Compound & Space group & Case & Theory & Remark & Result \\
\hline
PdV₅ & C2/m, No. 12 & (001) in-plane biaxial strain of -2.25%, no out-of-plane cell relaxation & MEAM (force field) & doubtful: it relaxed to a cell whose proportions differ from the given one's by over 8% & energy relative to the unstrained cell 18.23 meV/atom; mean in-plane stress, positive in tension -9.721 GPa \\
AgAlSnTe₄ & I-4, No. 82 & - & BEEF-vdW & - & volume 35 Å³/atom \\
BCuSSe & Cc, No. 9 & P = 4 GPa & CHGNet 0.3.0 (machine-learned potential) & - & volume 15 Å³/atom \\
TlAu2BiCl6 & R-3 & - & HSE06 & doubtful: it relaxed to a cell whose proportions differ from the given one's by over 8% & formation energy -0.6 eV/atom \\
GaAl4N2P3 & R3m & +1.6% biaxial strain in the (10-10) plane, other dimensions held & BEEF-vdW & - & energy relative to the unstrained cell 6.192 meV/atom; mean in-plane stress, positive in tension 3.621 GPa \\
BIn₆Sb₇ & R3, No. 146 & - & r²SCAN & - & density 5.745 g/cm³; mean distance to the nearest neighbour 2.638 Å; lattice constant a 11.87 Å; lattice constant c 11.03 Å; mean distance from the B site to its 4 nearest neighbours 2.334 Å \\
RhCo6Pd & P-6m2 & - & r²SCAN & - & magnetic moment 1.5 μB/atom \\
Si3GeC2 & Cmc21 & -0.5% uniaxial strain along [100] & HSEsol & - & calculated band gap 1.9 eV \\